[r2SCAN] monoclinic lanthanum rhodium germanide (LaRhGe) (P2_1/c): formation enthalpy = -0.98 eV atom⁻¹
[r2SCAN] FeV2S4 (C2/m): formation enthalpy = -1.03 eV atom⁻¹
[r2SCAN+U] 2H delafossite copper(I) aluminate: formation enthalpy = -2.38 eV atom⁻¹
[r2SCAN] half-Heusler NiMnSb (F-43m): formation enthalpy = -0.38 eV atom⁻¹
[r2SCAN] tetragonal ferrous tantalate (FeTa2O6) (P4_2/mnm): formation enthalpy = -2.74 eV atom⁻¹
[r2SCAN] monoclinic barium calcium hydride (Ba6Ca7H26) (C2/m): formation enthalpy = -0.57 eV atom⁻¹
[r2SCAN] orthorhombic yttrium zinc sulfide (Y2ZnS) (Cmcm): formation enthalpy = -1.34 eV atom⁻¹
[r2SCAN] RaSi7P10 (P1): formation enthalpy = -0.36 eV atom⁻¹
[r2SCAN] orthorhombic Fe5Ga3 intermetallic (Cmmm): formation enthalpy = -0.09 eV atom⁻¹
[r2SCAN+U] double perovskite CoCa2TeO6: formation enthalpy = -2.25 eV atom⁻¹
[r2SCAN] tetragonal terbium rhodium germanide (TbRh2Ge2) (I4/mmm): formation enthalpy = -0.97 eV atom⁻¹
[PBE0] cubic barium lanthanum hydride (Ba3LaH8) (Pm-3m): formation enthalpy = -0.58 eV atom⁻¹